Simulation summary

otherwise H-passivated Si(001)-(2 × 1) surface, reaction B(CH3)3(g) → B(CH3)2* + CH3* (dissociative adsorption) at the two atoms of one dimer (bare Si and bare Si), A_cell = 2.36 nm² by transition-state theory on HSE06-D3(BJ)//r²SCAN+rVV10 with a ωB97M-V cluster correction (remark: r2SCAN+rVV10 missed its lab check on barriers) => log10 of the barrier-crossing rate in s⁻¹ per vacant site from the gas phase at 400 °C and 1 Torr 2.2, log10 of the barrier-crossing rate in s⁻¹ per vacant site from the gas phase at 600 °C and 1 Torr 1.7, log10 of the barrier-crossing rate in s⁻¹ per vacant site from the gas phase at 800 °C and 1 Torr 1.5, log10 of the barrier-crossing rate in s⁻¹ per vacant site from the gas phase at 1000 °C and 1 Torr 1.3